DFT results

Calculations on rhombohedral MgHg3Te4(11-20) (R3m, No. 160) (11.5 Å slab) with HSE06 hybrid DFT (remark: doubtful: it includes the strain energy of another functional's geometry) yield a surface energy of 0.2 J/m².

Calculations on tetragonal SrInAlTe4(100) (P4/nbm, No. 125) (12.4 Å slab) with r2SCAN+rVV10 yield a surface energy of 0.3 J/m².

With HSE06 hybrid DFT, we obtain for monoclinic RbO2F2(100) (C2/m, No. 12) (13.3 Å slab) (remark: doubtful: it includes the strain energy of another functional's geometry) a surface energy of -0.1 J/m².

With DFT-LDA, we obtain for tetragonal ThNiSi(110) (I4_1md, No. 109) (10.0 Å slab) (remark: doubtful: it includes the strain energy of another functional's geometry) a surface energy of 1.7 J/m².

Calculations on rhombohedral VMo2C2(11-20) (R-3m, No. 166) (5.9 Å slab) with r2SCAN meta-GGA yield a surface energy of 3.0 J/m².

With HSE06 hybrid DFT, we obtain for the (010) surface of BaSr2Ga2Si2 (Immm) (12.1 Å film) (remark: doubtful: it includes the strain energy of another functional's geometry) a surface energy of 0.9 J/m².

Calculations on the (10-10) surface of Pt2In3 (P-3m1) (7.9 Å film) with r2SCAN meta-GGA yield a surface energy of 1.2 J/m².

With HSE06 hybrid DFT, we obtain for orthorhombic FePd3Cu(100) (Cmcm, No. 63) (5.8 Å slab) (remark: doubtful: it includes the strain energy of another functional's geometry) a surface energy of 1.5 J/m².

Calculations on tetragonal MgAc2O4(100) (I4/mmm, No. 139) (3.9 Å slab) with r2SCAN meta-GGA yield a surface energy of 1.0 J/m².

With r2SCAN+SOC, we obtain for the (110) surface of Sc2RuSn (P4/mmm) (6.8 Å film) a surface energy of 1.4 J/m².

With TM, we obtain for tetragonal Ir2ZnGa(110) (P4/mmm, No. 123) (6.4 Å slab) (remark: doubtful: it includes the strain energy of another functional's geometry) a surface energy of 2.3 J/m².

With optPBE-vdW, we obtain for monoclinic double perovskite Sr2ScNbO6(010) (8.5 Å slab) (remark: doubtful: it includes the strain energy of another functional's geometry) a surface energy of 1.3 J/m².

With DFT (PBEsol), we obtain for trigonal ZrTi3C2S2(11-20) (P3m1, No. 156) (6.5 Å slab) a surface energy of 2.5 J/m².

Calculations on the (010) surface of HgZn3Te4 (Cm) (8.7 Å film) with MACE-MPA-0 (machine-learned potential) yield a surface energy of 0.1 J/m².

With PET-MAD-S 1.6+D3(BJ) (machine-learned potential), we obtain for the (101) surface of Rb2TeCl6 (I4/m) (17.7 Å film) a surface energy of 0.2 J/m².

Calculations on the (010) surface of Co5NiGa6 (Cmmm) (12.0 Å film) with DFT (PBEsol) yield a surface energy of 1.5 J/m².